HSE06 hybrid DFT gives double perovskite NaLa$_{2}$TaO$_{6}$ (uniaxial ε_[100] = +3%, ε$_{⊥}$ = 0) a calculated smallest direct gap of 5.850 eV.
HSE06 hybrid DFT predicts that Sc2SiO5 in Cmc21 has a calculated smallest direct gap of 5.974 eV, a hole mass (harmonic mean over directions) of 1.857 m_e, a shear modulus (Hill average) of 78.05 GPa, a Young's modulus (Hill average) of 196.7 GPa, a Poisson's ratio (Hill average) of 0.260 and a longitudinal speed of sound in a polycrystal of 8.197 km/s.
When MgTiO3 (R-3) is measured, the refractive index is 2.19 (geikielite (hexagonal), mean index). HSE06+BSE predicts that geikielite (MgTiO3) in R-3 has a binding energy of the lowest direct exciton of 0.957 eV, an energy of the lowest bright exciton of 4.446 eV and a refractive index at 589 nm with excitons of 2.217.
MS2 predicts that MgHg$_{4}$STe$_{4}$ in Imm2 (remark: doubtful: it includes the strain energy of another functional's geometry) has a formation energy of -0.35 eV per atom.
HSE12s predicts that In$_{3}$AlPAs$_{3}$ in P3m1 has a calculated band gap of 0.98 eV.
DFT (PBEsol) gives SrMgAg$_{5}$ in I-4m2 (uniaxial ε_[001] = +1.5%, ε$_{⊥}$ = 0) (remark: without LO-TO splitting) a highest zone-center phonon of 255 cm⁻¹.
DFT-LDA gives Ga$_{5}$AlPSb$_{5}$ in P3m1 (at the lattice parameters of Ga$_{5}$AlPAs$_{5}$) a density of states within about 0.4 eV of the Fermi level of 0.070 states/eV per atom.
DFT (PBEsol) predicts that CsRbH$_{2}$ in R3m has a lowest optical phonon at the zone centre (negative if imaginary) of 42.82 cm⁻¹, a mean electronic relative permittivity of 3.178, a long-wavelength refractive index (mean over directions) of 1.783 and a birefringence (extraordinary less ordinary index) of 0.036.